DFT results

* (HBr)(HI) in Pmn21: r²SCAN+rVV10 shear modulus μ 5 GPa, E-modulus 12 GPa
* LaO₉P₃ in C222₁: DFT-r2SCAN shear modulus μ 26 GPa, E-modulus 70 GPa
* In4Se3S3 in I41md: DFT-r2SCAN shear modulus μ 17 GPa, E-modulus 45 GPa
* CoGa₃ in P4₂/mnm: DFT-r2SCAN shear modulus μ 71 GPa, E-modulus 176 GPa
* S₂Sb₂Se in C2/m: r²SCAN+rVV10 shear modulus μ 14 GPa, E-modulus 34 GPa
* HO₃V in P1̄: r²SCAN+U+rVV10 shear modulus μ 26 GPa, E-modulus 63 GPa
* HfNNbO₃ in P1̄: DFT-r2SCAN shear modulus μ 107 GPa, E-modulus 278 GPa
* cubic Laves phase Al₂Y: DFT-r2SCAN shear modulus μ 69 GPa, E-modulus 163 GPa